Calculated properties

Mo(CO)6 adsorbed on m-HfO₂(1̄11) with surface hydroxyls present as bridging OH (2.3 nm⁻²) and terminal OH (2.3 nm⁻²) (1.31 nm² cell) was studied in transition-state theory on optB88-vdW//r2SCAN+rVV10 (remark: not checked against measurements), where its molecular desorption activation energy from the local Arrhenius slope at 250 °C equals 0.76 eV, its base-10 logarithm of the rate constant for desorption of the intact molecule in s⁻¹ at 150 °C equals 8.4, its base-10 logarithm of the rate constant for desorption of the intact molecule in s⁻¹ at 250 °C equals 10.2, its base-10 logarithm of the rate constant for desorption of the intact molecule in s⁻¹ at 350 °C equals 11.4 and its base-10 logarithm of the rate constant for desorption of the intact molecule in s⁻¹ at 450 °C equals 12.2.